Simulation summary

r²SCAN run on Ga2AlInP3As [Cm] finished: polycrystalline shear wave velocity = 3.328 km s⁻¹, elastic-constant Debye temperature TD = 391.7 K
GGA-PBEsol run on MnCoGe [P6̄2m] finished: polycrystalline shear wave velocity = 2.755 km s⁻¹, elastic-constant Debye temperature TD = 397.1 K
GGA-PBEsol run on MgZnCdHgTe₄ [I4̄] finished: polycrystalline shear wave velocity = 1.617 km s⁻¹, elastic-constant Debye temperature TD = 169.6 K
MACE-MPA-0+D3(BJ) (machine-learned potential) run on MgHg₃O₂S₂ [C2] finished: polycrystalline shear wave velocity = 1.220 km s⁻¹, elastic-constant Debye temperature TD = 151.9 K
r²SCAN run on AgZnCdAlS4 [I-4] finished: polycrystalline shear wave velocity = 2.345 km s⁻¹, elastic-constant Debye temperature TD = 281.4 K
PET-OMAD-S (machine-learned potential) run on Zn₂Sn₂PBi₂Sb [P1] finished: polycrystalline shear wave velocity = 1.707 km s⁻¹, elastic-constant Debye temperature TD = 183.6 K
rigid-ion Morse (force field) run on BaSrMg₄Ti₄O₁₄ [Cm] finished: polycrystalline shear wave velocity = 3.707 km s⁻¹, elastic-constant Debye temperature TD = 540.8 K
PET-OMat-S (machine-learned potential) run on Hf₄Pt₄ZnCd₃ [P1̄] finished: polycrystalline shear wave velocity = 1.849 km s⁻¹, elastic-constant Debye temperature TD = 233.4 K